First-principles data

DFT-LDA gives Ge₄STeSe₂ in Pm a direction-averaged hole mass mh (harmonic mean) of 0.770 m0. GGA-PBE gives WMoS4 in Pmmn a direction-averaged hole mass mh (harmonic mean) of 0.672 m0. DFT-LDA predicts that a sheet of 3R-MoSSe in R3m (3 layers) has a direction-averaged hole mass mh (harmonic mean) of 0.900 m0. GGA-PBE predicts that BaCu2O2 in I41/amd has a direction-averaged hole mass mh (harmonic mean) of 0.962 m0. GGA-PBE gives Ag₃CuI₄ in P4̄3m a direction-averaged hole mass mh (harmonic mean) of 0.474 m0, a GH of 7.75 GPa, an E_VRH of 21.33 GPa, a stiffness matrix element C11 of 34.66 GPa, a stiffness matrix element C12 of 25.77 GPa and a stiffness matrix element C44 of 11.24 GPa. GLLB-SC predicts that Hf2GeN4 in Imma has a direction-averaged hole mass mh (harmonic mean) of 0.682 m0. GGA-PBE gives Li₄H₃O₃Cl in P2₁/m (remark: doubtful) a direction-averaged hole mass mh (harmonic mean) of 4.302 m0. GGA-PBEsol gives KYCdAs₂ in Cmc2₁ a direction-averaged hole mass mh (harmonic mean) of 0.362 m0. GLLB-SC gives a nanosheet of BN in P6̄m2 (2 layers) a direction-averaged hole mass mh (harmonic mean) of 3.016 m0. r2SCAN+rVV10 predicts that ordered SnS₁.₅Se₀.₅ in Cm (remark: doubtful) has a direction-averaged hole mass mh (harmonic mean) of 0.600 m0. GGA-PBE predicts that a nanosheet of SnPbGe₆S₃Se₅ has a direction-averaged hole mass mh (harmonic mean) of 0.392 m0 and an E_mix (reference: Sn₂Ge₆S₃Se₅ and Pb₂Ge₆S₃Se₅ sheets of the same type) of 0.018 meV atom⁻¹. r²SCAN gives Li2CdSnS4 in Pmn21 a direction-averaged hole mass mh (harmonic mean) of 0.689 m0. GGA-PBEsol gives Sr₂HfZrO₆ in I4/m (remark: doubtful) a direction-averaged hole mass mh (harmonic mean) of 2.304 m0. PBE+D3(BJ) gives ordered InTe₀.₇₅S₀.₂₅ in Pm (remark: doubtful: the gap is so narrow that the bands may be inverted) a direction-averaged hole mass mh (harmonic mean) of 0.182 m0. rev-vdW-DF2 predicts that Sn₆Ge₂SSe₅Te₂ in Pm has a direction-averaged hole mass mh (harmonic mean) of 0.321 m0 and a ΔE_mix vs. Pm Ge₈SSe₅Te₂ and Pm Sn₈SSe₅Te₂ of 15.02 meV atom⁻¹. r²SCAN predicts that Ge3SnSi2N8 in Pm (remark: doubtful) has a direction-averaged hole mass mh (harmonic mean) of 1.860 m0. GGA-PBEsol predicts that ScBiGa₂O₆ in R3 has a direction-averaged hole mass mh (harmonic mean) of 1.935 m0, a GH of 65.51 GPa, an E_VRH of 172.1 GPa, a stiffness matrix element C11 of 286.8 GPa, a stiffness matrix element C12 of 148.5 GPa and a stiffness matrix element C13 of 87.24 GPa. GGA-PBEsol predicts that ScGaO₃ in C2/m (remark: doubtful) has a direction-averaged hole mass mh (harmonic mean) of 1.367 m0. GGA-PBEsol gives B3 MgSe a direction-averaged hole mass mh (harmonic mean) of 0.492 m0 and a highest Gamma-point phonon wavenumber of the calculated cell of 314.8 cm-1. MS2 predicts that a sheet of 2H-WTe2 in P63/mmc (1 layer) has a direction-averaged hole mass mh (harmonic mean) of 0.401 m0. optB88-vdW gives HfSSe in P2/m a direction-averaged hole mass mh (harmonic mean) of 0.275 m0. GGA-PBEsol gives Na₃I₂Br in P6̄m2 a direction-averaged hole mass mh (harmonic mean) of 0.846 m0. GGA-PBEsol gives MoSeTe in P3̄m1 a direction-averaged hole mass mh (harmonic mean) of 1.131 m0. GLLB-SC gives Ge2NI in Pmn21 a direction-averaged hole mass mh (harmonic mean) of 0.471 m0.